First-principles data

a threefold-coordinated Si with two O and one Si neighbours and an unpaired dangling bond, near the SiO2/Si(001) interface (model 2) (0.9 Å into the amorphous SiO2 from interface 1, total charge 0, reaction: Si• + HCl → Si-Cl + H) was studied in r2SCAN+rVV10 (remark: one path at one site in one model; a route with other bond changes is lower; not checked against measurements), where its energy of the transition state relative to the neutral dangling bond alone and HCl in the gas equals 0.21 eV.